HSE06 on r2SCAN geometries predicts that an H on metal at an O vacancy holding one H (charge +1) in a-In–Ga–Zn–O with cation ratio In:Ga:Zn = 1:3:2 (remark: such values missed their lab check, which had only other elements; a learned potential made the glass) has an average absolute value of C_Q(²H) across 17 sites of 0.063 MHz, a smallest ²H NMR quadrupolar coupling magnitude C_Q in a set of 17 sites of 0.033 MHz, a ²H C_Q magnitude (max. of 17 sites) of 0.091 MHz, a variability (1 SD) in the magnitude of the ²H QCC (C_Q) across 17 sites of 0.014 MHz, a size of the quadrupole coupling C_Q of ²H (mean over the 4 sites where it's bonded to 2 Ga) of 0.068 MHz and a size of the quadrupole coupling C_Q of ²H (mean over the 4 sites where it's bonded to 1 Ga and 1 Zn) of 0.078 MHz. DFT (r2SCAN) gives a hydroxyl's H at interstitial H (charge +1) in amorphous In-Ga-O with In:Ga = 1:1 (remark: such values missed their lab check, which had only other elements; a learned potential made the glass; some sites include a lasting rearrangement of the glass) a size of the quadrupole coupling C_Q of ²H (mean over the 3 sites where its O is bonded to 3 In) of 0.252 MHz and an arithmetic mean of the ²H C_Q magnitudes at the 4 sites where the O carrying the H is bound to 1 In and 1 Ga of 0.185 MHz. HSE06 on r2SCAN geometries gives a hydroxyl's H at an O vacancy holding two H (charge +2) in amorphous InGaZnO4 of low density (5.53 g/cm³) (remark: such values missed their lab check, which had only other elements; a learned potential made the glass; some sites include a lasting rearrangement of the glass) an average absolute value of C_Q(²H) across 8 sites of 0.242 MHz, a smallest ²H NMR quadrupolar coupling magnitude C_Q in a set of 8 sites of 0.182 MHz, a ²H C_Q magnitude (max. of 8 sites) of 0.289 MHz and a variability (1 SD) in the magnitude of the ²H QCC (C_Q) across 8 sites of 0.040 MHz. HSE06 on r2SCAN geometries gives an H on metal at an O vacancy holding one H (charge -1; with two electrons trapped on metals) in amorphous In-Ga-O with In:Ga = 1:5 (remark: such values missed their lab check, which had only other elements; a learned potential made the glass; some sites include a lasting rearrangement of the glass; most sites are probably less stable than at charge +1) an average absolute value of C_Q(²H) across 6 sites of 0.083 MHz, a smallest ²H NMR quadrupolar coupling magnitude C_Q in a set of 6 sites of 0.072 MHz, a ²H C_Q magnitude (max. of 6 sites) of 0.097 MHz and a variability (1 SD) in the magnitude of the ²H QCC (C_Q) across 6 sites of 0.010 MHz.